Q: What does r²SCAN+rVV10 give for Mg2PdSn2 (001) (space group I4_1/amd) (9.8 Å film) (remark: doubtful)?
A: The DOS within ~0.2 eV of E_F is 0.413 states/eV per atom.

Q: What does PBEsol give for the (100) surface of NbRh2Zn (space group I4/mmm) (8.1 Å film)?
A: The DOS within ~0.2 eV of E_F is 0.846 states/eV per atom.